| formula | symmetry | case | functional | remark | result |
|---|---|---|---|---|---|
| Ru6Mo | - | (001)-oriented slab, ~12 Å slab cut parallel to {210} of the cubic parent structure, with Fe occupying the outermost Ru sites | PBEsol | - | electronic density of states near the Fermi level (within about 0.2 eV) 1.129 states/eV per atom; spin polarization around the Fermi energy -11.49 %; largest local spin magnetic moment μ_spin 2.536 μ_B |
| NiAl5 | - | (110) film, about 8 Å thick, with Ti for the outermost Al | PBEsol | - | calculated band gap 0.00 eV |
| Al2CoTi | - | (11-20)-oriented slab, thickness ≈ 8 Å, indices referred to the ordered cell, Ge substituted for the outermost Al | r²SCAN | doubtful: the run may have ended in a false, metastable or unconverged electronic or spin state | electronic density of states near the Fermi level (within about 0.2 eV) 0.665 states/eV per atom; spin polarization around the Fermi energy -4.86 %; largest local spin magnetic moment μ_spin 1.723 μ_B |
| tetragonal Cu2SiTe4 | I-42m | neutral missing Si atom (V_{Si}), 35-atom supercell, elemental reference states | r²SCAN+SOC | doubtful: it includes the strain energy of another functional's geometry | ΔEf 1.38 eV |
| tetragonal InCuAg4 | P4/mmm | (110) face, thickness t = 8.4 Å | HSE06 | - | workfunction 4.17 eV |
| rhombohedral ordered In0.2Al0.8As0.2Sb0.8 | R3m | (11-20) face, thickness t = 4.3 Å | HSE06 | - | calculated band gap 2.10 eV |
| rhombohedral Sn2HfSe6 | R-3 | Sb-for-Se substitution (Sb_{Se}), 1-in-24 replacement | optB88-vdW | - | calculated gap between the highest occupied and lowest unoccupied levels 0.000 eV |
| La2Fe2Al2C | C2/m | (010) surface, 6.3 Å film | r²SCAN | - | mean nearest-neighbour (NN) spacing 2.196 Å; slab thickness between the outermost nuclei 4.119 Å; shortest interatomic distance 1.736 Å |
| hexagonal Co3Rh | P63/mmc | neutral C interstitial (C_{i}), 24-atom simulation cell | r²SCAN | - | largest displacement of a host atom 0.108 Å |
| hexagonal InAu2Sr | P63/mmc | (10-10) face, thickness t = 4.1 Å | HSE06 | - | workfunction 3.27 eV |
| hexagonal MoNb2Ta2P5 | P-6m2 | neutral Ta self-interstitial (Ta_{i}), 30-atom supercell, elemental reference states | HSE06 | doubtful: it includes the strain energy of another functional's geometry | ΔEf 6.97 eV |
| HfVZrCrN4 | Pmm2 | - | r²SCAN | doubtful: the cell and its end members may not have kept one structure | E_mix (ref. Hf2ZrCrN4 and V2ZrCrN4, both Pmmm) -47.72 meV/atom |
| monoclinic BiScS3 | P21/m | (100) face, thickness t = 12.2 Å | r²SCAN | - | electron affinity χ 5.86 eV |
| monoclinic ordered Cs0.5K1.5CuP | Pm | - | r²SCAN+D4 | - | calculated largest energy gap near the Fermi level 1.134 eV; calculated gap between the highest occupied and lowest unoccupied levels 1.134 eV |
| NaSe2 | I-42d | Te substituting for Se (4-fold site), 1 in 32 | HSE06 | doubtful: it includes the strain energy of another functional's geometry | substitutional energy 0.27 eV |
| monoclinic Ni5Pt2Co2 | C2/m | - | BLYP | - | total magnetic moment per atom 0.83 μB per atom |
| RhPt4Al5 | P4/m | (101) surface, 5.6 Å film | PBEsol | - | electronic density of states near the Fermi level (within about 0.2 eV) 0.403 states/eV per atom |
| Ga2PAs | - | (0001) film, about 13 Å thick, with In for the outermost Ga | LDA | - | calculated band gap 0.00 eV |
| tetragonal ordered BeSe0.5Te0.5 | I-42d | (110) face, thickness t = 11.4 Å | SevenNet-l3i5 (machine-learned potential) | - | surface formation energy 0.37 J/m² |
| hexagonal Al6Ga2Co | P-62m | (10-10) face, thickness t = 17.8 Å | PBEsol | - | electronic density of states near the Fermi level (within about 0.2 eV) 0.339 states/eV per atom |
| triclinic Nb2Cu3O8 | P-1 | - | SevenNet-0 (machine-learned potential) | not the ground state | mean atomic volume 12.2 A^3/atom |
| tetragonal Bi2Ti | I4/mcm | (101) face, thickness t = 4.5 Å | PBEsol | - | workfunction 4.16 eV |
| Hf6NiTe2 | P31m | Se substituting for Te, 1 in 6 | AM05 | - | electronic density of states near the Fermi level (within about 0.4 eV) 0.654 states/eV per atom |
| orthorhombic Ga2CrMn3 | Amm2 | - | MACE-MPA-0 (machine-learned potential) | - | bulk modulus 120 GPa |
| orthorhombic ordered HfVSi0.5Ge0.5 | Cmcm | - | PBEsol | doubtful: it relaxed to a cell whose proportions differ from the given one's by over 8% | E_f -0.71 eV per atom |
| In4Ga3N7 | R3m | neutral N vacancy (site 5 of 7), 42-atom cell, from the pure elements | vdW-DF2 | doubtful: it includes the strain energy of another functional's geometry | ΔEf 0.64 eV |
| Co7Ta6 μ phase | - | (10-11) face, thickness t = 4.1 Å | HSE06 | - | calculated band gap 0.00 eV |
| tetragonal ZnNiCoTi | I-4m2 | (100) face, thickness t = 3.8 Å | HSE06 | doubtful: it includes the strain energy of another functional's geometry | surface formation energy 2.21 J/m² |
| trigonal MoTiSe3Te | P3m1 | S-for-Se substitution (S_{Se}) (site 2 of 3), 1-in-12 replacement | r²SCAN | doubtful: it includes the strain energy of another functional's geometry | substitutional energy -0.25 eV |
| Fe4Co3Ni | Pmmm | neutral Co-on-Ni antisite, 32-atom cell, from the pure elements | MACE-MPA-0 (machine-learned potential) | - | ΔEf -0.26 eV |
| tetragonal InCo2U2 | P4/mbm | (100) face, thickness t = 14.6 Å | PBEsol | - | total magnetic moment per atom 0.22 μB per atom |
| triclinic NiMnBa2As2N | P1 | - | PBEsol | - | total magnetic moment per atom 0.22 μB per atom |